compound  space group  functional  result
Ga$_6$AlP$_3$As$_4$  R3m  GFN1-xTB (tight binding)  elastic stiffness c44 29.45 GPa; ν$_H$ 0.275; estimated Vickers hardness (empirical correlation) 4.973 GPa; aggregate compressional wave velocity V$_P$ 4.957 km/s; speed of sound (shear waves, polycrystal) 2.760 km/s; Debye temperature from elastic constants 321.8 K
GaAlP$_2$  Pmc2$_1$  GLLB-SC  electron effective mass m* 0.32 m₀